crystal; symmetry; case; theory; remark; computed max. energy gap near EF [eV]; computed energy gap between occupied and unoccupied states [eV]
orthorhombic Cu4BaSe3; Cmcm, orthorhombic; neutral missing selenium atom (V_Se) (3-fold site), supercell of 32 atoms; optB88-vdW; -; 0.452; 0.452
trigonal MgCa2S3; P-3m1, trigonal; magnesium-site lithium (Li_Mg), 1 of 4 replaced; DFT (PBEsol); doubtful: the moment doesn't fit the electron count, so bands are partly filled on this k-mesh; 2.325; 0.000